{"compound": "KMnOCl2", "space_group": "#140", "method": "r²SCAN+U", "largest atomic magnetic moment [μ_B]": 3.12, "net magnetization [T]": 0.00, "energy advantage of parallel spin alignment over the best alternative arrangement [meV per magnetic atom]": -104.7}
{"compound": "LaB3O6", "space_group": "R3", "method": "PBE", "volumetric mass density [g/cm3]": 4.97, "energy of cohesion [eV atom⁻¹]": 6.89, "lab value": "LaB3O6 (monoclinic, C2/c): density = 4.18 g/cm³ (single crystal)"}
{"compound": "CaCu3Rh4O12", "space_group": "#204", "method": "r²SCAN", "largest atomic magnetic moment [μ_B]": 0.16, "net magnetization [T]": 0.06, "absolute spin polarisation at the Fermi level [%]": 98, "energy advantage of parallel spin alignment over the best alternative arrangement [meV per magnetic atom]": 5}
{"compound": "CsCuF6", "space_group": "#148", "method": "HSE06", "calculated band gap [eV]": 2.9}
{"compound": "BaSrIrH5", "space_group": "#115", "method": "HSE06", "calculated band gap [eV]": 1.0}
{"compound": "Ca2LaRuO6", "space_group": "#4", "method": "r²SCAN", "total magnetic moment per atom [μ_B/atom]": 0.0}
{"compound": "NaLiB2O3F2", "space_group": "#155", "method": "HSE06", "calculated minimum direct band gap [eV]": 8.26}
{"compound": "CeIrSi", "space_group": "#62", "method": "r²SCAN", "energy advantage of parallel spin alignment over the best alternative arrangement [meV per magnetic atom]": -7}
{"compound": "Rb2ZrBr6", "space_group": "#87", "method": "r²SCAN+rVV10", "volumetric mass density [g/cm3]": 4.13, "ΔE vs. competing phases [meV per atom]": -78, "energy of cohesion [eV atom⁻¹]": 3.70}
{"compound": "YFeF6", "space_group": "R-3", "method": "r²SCAN+U", "ΔEf [eV atom⁻¹]": -3.5}
{"compound": "Gd2MgGeO6", "space_group": "P21/c", "method": "r²SCAN", "bulk modulus B0 [GPa]": 175}
{"compound": "TaMoCo3Si", "space_group": "#160", "method": "r²SCAN", "largest atomic magnetic moment [μ_B]": 0.90, "net magnetization [T]": 0.24, "absolute spin polarisation at the Fermi level [%]": 17, "energy advantage of parallel spin alignment over the best alternative arrangement [meV per magnetic atom]": -2.7}
{"compound": "NaBaSb", "space_group": "#129", "method": "r²SCAN", "calculated band gap [eV]": 0.8}
{"compound": "Li2CrO4", "space_group": "#227", "method": "PBEsol", "ΔEf [eV atom⁻¹]": -2.0, "lab value": "Li2CrO4 (R-3): formation enthalpy = -331.9 kcal/mol, or -2.056 eV/atom (298 K)"}
{"compound": "EuRu2P2", "space_group": "I4/mmm", "method": "PBE", "cell volume per atom [A^3/atom]": 17}
{"compound": "Zn2(OH)4·5H2O", "space_group": "P1", "method": "r²SCAN+rVV10", "calculated band gap [eV]": 4.0}
{"compound": "Li2CuN", "space_group": "#191", "method": "HSE06 with spin-orbit coupling", "energy gap Eg from the HSE06 hybrid functional with spin–orbit interaction [eV]": 0.58, "HSE06 spin-splitting energy ΔE at the VBM [meV]": 0.000, "Rashba parameter at the valence band maximum (HSE06) [eV Å]": 0.00, "spin splitting at the bottom of the conduction band with the HSE06 hybrid functional [meV]": 0.000, "Rashba parameter at the conduction band minimum (HSE06) [eV Å]": 0.00, "HSE06 VBM valley splitting [meV]": 0.000}
{"compound": "FeRuI6", "space_group": "#162", "method": "r²SCAN+U", "volumetric mass density [g/cm3]": 5.04, "ΔE vs. competing phases [meV per atom]": 58}
{"compound": "KSb2Se4", "space_group": "#2", "method": "r²SCAN+rVV10", "ΔEf [eV atom⁻¹]": -0.6}
{"compound": "As3O4F", "space_group": "#1", "method": "r²SCAN+rVV10", "ΔEf [eV atom⁻¹]": -1.4}
{"compound": "EuY3In4", "space_group": "I4/mmm", "method": "r²SCAN", "largest atomic magnetic moment [μ_B]": 6.93, "net magnetization [T]": 0.00, "absolute spin polarisation at the Fermi level [%]": 0.0, "energy advantage of parallel spin alignment over the best alternative arrangement [meV per magnetic atom]": -21}
{"compound": "Lu2B3C5", "space_group": "#38", "method": "r²SCAN", "total magnetic moment per atom [μ_B/atom]": 0.0}
{"compound": "HoMgCu2Zn2", "space_group": "Imm2", "method": "r²SCAN", "volumetric mass density [g/cm3]": 7.68, "ΔE vs. competing phases [meV per atom]": 23, "density of states at the Fermi level [per eV per atom]": 0.40}
{"compound": "Ge2AsTe2", "space_group": "#166", "method": "r²SCAN+rVV10", "cell volume per atom [A^3/atom]": 26}